Calculated properties

a mean-field microkinetic model on RPBE//rev-vdW-DF2 (worse than guessing on published processes) gives ZrF$_4$/Al(CH$_3$)$_3$ thermal ALD of ZrAl$_3$ on Al-terminated D023-ZrAl$_3$(110) (doses: 10 Pa for 2 s then 100 Pa for 10 s, with 5 s purges) (remark: this model missed its lab check; saturation is unsure, as dense layers rebuild the surface; no growth of ZrAl3, with solid C favoured; that may be false, as this functional puts deposition too far uphill; the co-reactant alone keeps depositing its own metal) a net Al atom uptake per ALD cycle at 300 °C of 0.27 atoms/nm² and a net Zr atom uptake per ALD cycle at 300 °C of 0.00 atoms/nm².
a mean-field microkinetic model on r2SCAN+rVV10//rev-vdW-DF2 (worse than guessing on published processes) predicts that thermal ALD of NiAl on Al-terminated NiAl(100) from Ni(iPr-dad)2, then Al(CH3)3, then H2 (doses: 10 Pa for 2 s then 100 Pa for 10 s then 100 Pa for 10 s, with 5 s purges, iPr-dad: 1,4-diisopropyl-1,4-diazabutadiene) (remark: this model missed its lab check; the model has no sink for the precursor's carbon, so any that stays limits growth; no growth of NiAl, with solid C favoured; that may be false, as this functional puts deposition too far uphill; not yet steady) has a net Al atom uptake per ALD cycle at 100 °C of 0.017 atoms/nm², a net Ni atom uptake per ALD cycle at 100 °C of 0.016 atoms/nm², a net Al atom uptake per ALD cycle at 200 °C of 0.011 atoms/nm² and a net Ni atom uptake per ALD cycle at 200 °C of 0.00 atoms/nm².
a mean-field microkinetic model on r2SCAN+rVV10//rev-vdW-DF2 (worse than guessing on published processes) predicts that thermal ALD of Ni2Al3 on Al-terminated Ni2Al3(10-11) from Ni(EtCp)2, then Al(CH3)3, then H2 (doses: 10 Pa for 2 s then 100 Pa for 10 s then 100 Pa for 10 s, with 5 s purges) (remark: this model missed its lab check; the model has no sink for the precursor's carbon, so any that stays limits growth; the cycles deposit an excess of the co-reactant's metal, with solid C favoured; the co-reactant alone keeps depositing its own metal) has a net Al atom uptake per ALD cycle at 400 °C of 69 atoms/nm² and a net Ni atom uptake per ALD cycle at 400 °C of 0.00 atoms/nm².